Simulation summary

Formula  Space group  Theory  Calculated bandgap [eV]
tetragonal Sr2MgPt4In3  P-4m2  r²SCAN  0.0
monoclinic SrPTe3  P2_1/c  HSE  1.9
monoclinic ZnSbF5  P2_1/c  r²SCAN  4.3
rhombohedral Ba12PtAg6  R-3  r²SCAN  0.0
rhombohedral Na3MnIn3Cl8  R-3m  HSE  3.1
monoclinic SrGe5Br12  C2/m  HSE  2.9
tetragonal NaRh2SiP  I4mm  HSE  0.0
AcMg2TaN4  Pmn21  r²SCAN  2.4